Computed values

compound	symmetry	case	method	calculated Eg [eV]
Zn3CrZr4	P4/mmm, No. 123	(110) facet, slab thickness = 11.6 Å	HISS	0.00
Cu4Pd4Mn	I4/mmm, No. 139	-	HISS	0.00
VZrHfTeSe5	P1, No. 1	-	PBEsol+DMFT	0.00
In2VZr3C2	P3m1, No. 156	-	r²SCAN+D3(BJ)-ATM	0.00